Computed values

[WC] CaGe2PtSi (100) (I4mm, no. 107), 17.4 Å thin film (remark: doubtful: it includes the strain energy of another functional's geometry): surface energy σ = 0.9 J m-2
[r²SCAN+SOC] thorium nitride fluoride (10-10) (R-3m, no. 166), 4.6 Å thin film: surface energy σ = 1.6 J m-2
[r²SCAN+rVV10] Co8Sn (100) (I4/mmm, no. 139), 11.3 Å thin film (remark: doubtful: it includes the strain energy of another functional's geometry): surface energy σ = 2.7 J m-2
[rMS-RPBEl] Pd5Rh (010) (Cmmm, no. 65), 5.8 Å thin film (remark: doubtful: it includes the strain energy of another functional's geometry): surface energy σ = 1.6 J m-2
[r²SCAN+SOC] CoNi2Se4 (C2/m), (001) surface, 10.6 Å film (remark: doubtful: it includes the strain energy of another functional's geometry): surface energy σ = 1.0 J m-2
[SevenNet-l3i5 (machine-learned potential)] Ni3Si4 (11-20) (R-3m, no. 166), 5.4 Å thin film: surface energy σ = 1.5 J m-2
[r²SCAN] KRhF6 (R-3), (11-20) surface, 11.2 Å film: surface energy σ = 0.1 J m-2
[MACE-MPA-0 (machine-learned potential)] CoGaHfRh (110) (F-43m, no. 216), 8.6 Å thin film: surface energy σ = 1.7 J m-2
[HSE06] germanium ditelluride (110) (I-42d, no. 122), 10.3 Å thin film (remark: doubtful: it includes the strain energy of another functional's geometry): surface energy σ = 0.4 J m-2
[LDA] Au4InSi (P-1), (100) surface, 8.9 Å film (remark: doubtful: it includes the strain energy of another functional's geometry): surface energy σ = 1.1 J m-2
[HISS] Al4CuRh5 (110) (P4/mmm, no. 123), 8.4 Å thin film (remark: doubtful: it includes the strain energy of another functional's geometry): surface energy σ = 2.3 J m-2
[HSE06] CCrNW (11-20) (P3m1, no. 156), 4.2 Å thin film (remark: doubtful: it includes the strain energy of another functional's geometry): surface energy σ = 2.9 J m-2
[LDA] GaNi4Pt4 (100) (I4/mmm, no. 139), 7.8 Å thin film (remark: doubtful: it includes the strain energy of another functional's geometry): surface energy σ = 3.0 J m-2
[PBEsol] Cu8Pd (100) (I4/mmm, no. 139), 3.8 Å thin film: surface energy σ = 1.9 J m-2
[HSE06] Ag2Pt3 (10-11) (R-3m, no. 166), 7.2 Å thin film (remark: doubtful: it includes the strain energy of another functional's geometry): surface energy σ = 1.6 J m-2
[HSE06] Hf3Zr6N (Cmc21), (110) surface, 8.3 Å film (remark: doubtful: it includes the strain energy of another functional's geometry): surface energy σ = 1.9 J m-2